{"compound": "HfMn6Ta5", "space_group": "Cmmm", "system": "(0 1 0) slab, d_slab = 12.9 Å", "method": "PET-OMat-S (machine-learned potential)", "surface energy γ [J m-2]": 2.78}
{"compound": "MgPt4ScSi2", "space_group": "Amm2", "system": "substitutional Cu on the Pt site (Cu_Pt) (site 2 of 2), 1/12 substitution", "method": "r2SCAN+SOC", "remark": "doubtful: it includes the strain energy of another functional's geometry", "substitution energy E_sub [eV]": 1.12}
{"compound": "AgMg5Rh", "space_group": "P4/mmm", "system": "substitutional Au on the Ag site (Au_Ag), 1/4 substitution", "method": "hybrid DFT (HSE06)", "N(E) within ~0.4 eV of EF [states/eV per atom]": 0.343}
{"compound": "RuTa2", "space_group": "P4/mmm", "system": "(1 1 0) slab, d_slab = 4.5 Å", "method": "DFT (r2SCAN)", "remark": "doubtful", "N(E) within ~0.2 eV of EF [states/eV per atom]": 0.937}
{"compound": "Rh2Ta", "space_group": "Cmcm", "system": "(0 0 1) slab, d_slab = 7.8 Å", "method": "DFT (PBEsol)", "N(E) within ~0.2 eV of EF [states/eV per atom]": 0.796}
{"compound": "Ga4AlPSb4", "space_group": "Cm", "method": "DFT (r2SCAN)", "average volume per atom [Å^3/atom]": 27.2}
{"compound": "Co2In4Sc5", "space_group": "Pbam", "system": "(1 0 0) slab, d_slab = 11.2 Å", "method": "DFT (r2SCAN)", "surface energy γ [J m-2]": 1.32}
{"compound": "Ca3GaO", "space_group": "Pm-3m", "system": "substitutional Cd on the Ga site (Cd_Ga), 1/8 substitution", "method": "DFT (PBEsol)", "remark": "doubtful", "substitution energy E_sub [eV]": 0.61}
{"compound": "Mo2Ta3W2", "space_group": "P-1", "system": "(0 1 0) slab, d_slab = 17.9 Å", "method": "EAM (force field)", "remark": "doubtful: a label or description may not fit the structure that was computed", "surface energy γ [J m-2]": 2.68}
{"compound": "HfPt2S10Ta2", "space_group": "P-1", "system": "neutral native Pt interstitial (Pt_i), supercell size: 30 atoms", "method": "vdW-DF2", "N(E) within ~0.4 eV of EF [states/eV per atom]": 0.316}
{"compound": "Hf2S7SeSn2", "space_group": "Pm", "system": "substitutional Bi on the Sn site (Bi_Sn) (next to 4 S and 2 Se), 1/4 substitution", "method": "r2SCAN+rVV10", "remark": "doubtful", "cell spin magnetic moment [μ_B]": 0.109, "max. atomic spin moment ms [μ_B]": 0.017}
{"compound": "AlCuRhTi", "space_group": "F-43m", "system": "neutral Ti monovacancy (V_Ti), supercell size: 32 atoms", "method": "DFT (r2SCAN)", "N(E) within ~0.4 eV of EF [states/eV per atom]": 0.665}
{"compound": "Sb2Se2Te", "space_group": "R-3m", "system": "substitutional P on the Sb site (P_Sb), 1/14 substitution", "method": "DFT (r2SCAN)", "remark": "doubtful: it includes the strain energy of another functional's geometry", "substitution energy E_sub [eV]": 0.62}
{"compound": "H6Li4Ru", "space_group": "R-3c", "system": "neutral Ru monovacancy (V_Ru), 44-atom supercell, referenced to the pure elements", "method": "AM05", "ΔEf [eV]": 5.94}
{"compound": "zirconium titanate (ZrTiO4)", "space_group": "Pmma", "method": "rigid-ion Morse (force field)", "average volume per atom [Å^3/atom]": 11.8}
{"compound": "rock-salt HfC", "space_group": "Fm-3m", "system": "Gd substituting for Hf, 1 in 16", "method": "PBEsol+SOC", "N(E) within ~0.4 eV of EF [states/eV per atom]": 0.158, "cell spin magnetic moment [μ_B]": 6.846, "max. atomic spin moment ms [μ_B]": 6.686, "largest orbital moment magnitude on any atom [μ_B]": 0.002}